BaMn2O4(O2)2 (Fddd): calculated and measured properties

Density. Calculations give 3.85 g/cm³ with r²SCAN+U and 4.22 g/cm³ with r2SCAN. In the lab it is 3.77 g/cm³ and 3.78 g/cm³ (orthorhombic, pycnometry).